Zr6MoBi2 (space group P-62m) | DFT-r2SCAN | ΔEf -0.29 eV/atom
BaBi2Al2O7 (space group R32) | DFT-r2SCAN | ΔEf -2.43 eV/atom
Zr6AuAl (space group P4/mmm) | DFT-r2SCAN | ΔEf -0.29 eV/atom
Fr2Li3Br5 (space group C2/m) | r²SCAN+rVV10 | ΔEf -1.83 eV/atom
MoNi2Pt5 (space group Pbam) | DFT-r2SCAN | ΔEf -0.17 eV/atom
Nb3SiN (space group Cmcm) | DFT-r2SCAN | ΔEf -0.93 eV/atom
C8H14CuN4O8 (space group P21/c) | r²SCAN+rVV10 | ΔEf -0.58 eV/atom
Ta4Pd2N (space group Fd-3m) | DFT-r2SCAN | ΔEf -0.62 eV/atom
SrAuO2 (space group Pmma) | DFT-r2SCAN | ΔEf -1.61 eV/atom
BiSc6Se3S2 (space group C2/m) | DFT-r2SCAN | ΔEf -1.70 eV/atom
HfFeB2 (space group Pnma) | DFT-r2SCAN | ΔEf -0.64 eV/atom
AgAs3S5 (space group C2/m) | DFT-r2SCAN | ΔEf -0.09 eV/atom